Crystal  Symmetry  System  Theory  Remark  Result
Ni  -  (111) film, about 10 Å thick  PBE  -  density of states within about 0.2 eV of the Fermi energy 1.709 states/eV per atom; spin polarization near the Fermi level -80.51 %; maximum atom-resolved spin moment 0.713 μB
tetragonal HfTiN2(1 1 0)  P4/mmm, No. 123  4.3 Å thick  PBE  -  density of states within about 0.2 eV of the Fermi energy 0.493 states/eV per atom
cubic Ag(1 1 1)  Fm-3m, No. 225  7.0 Å thick  PBEsol  -  density of states within about 0.2 eV of the Fermi energy 0.302 states/eV per atom
trigonal HfTa2C3  P-3m1, No. 164  -  PBE  -  density of states within about 0.2 eV of the Fermi energy 0.278 states/eV per atom; Hill-averaged shear modulus G_H 215.2 GPa; E_Hill 520.2 GPa; C11 572.6 GPa; C12 139.7 GPa; C13 178.0 GPa
tetragonal ZrMoTe8  P422, No. 89  -  AM05  -  density of states within about 0.2 eV of the Fermi energy 0.323 states/eV per atom
trigonal VSe2  P-3m1, No. 164  -  PBEsol  -  density of states within about 0.2 eV of the Fermi energy 0.790 states/eV per atom; mean magnitude of the group velocity on the Fermi surface 3.108 10⁵ m/s; maximum atom-resolved spin moment 0.000 μB
rhombohedral Ni2Al5(11-20)  R-3m, No. 166  5.6 Å thick  LDA  doubtful  density of states within about 0.2 eV of the Fermi energy 0.619 states/eV per atom
WC-type NbN(11-20)  -  7.3 Å thick  r2SCAN  -  density of states within about 0.2 eV of the Fermi energy 0.494 states/eV per atom